Simulation summary

We ran r2SCAN+D3(BJ)-ATM on a Se_Cl center (site 2 of 4) in SbI3Cl8 [P-1, No. 2] (1 of 24 replaced) and found that its net spin moment of the cell is 1 μB and its largest spin moment on one atom is 0.417 μB. We ran r2SCAN on ThGe2(1 0 0) surface [Cmmm, No. 65] (film thickness 6.0 Å) and found that its work function is 4.04 eV.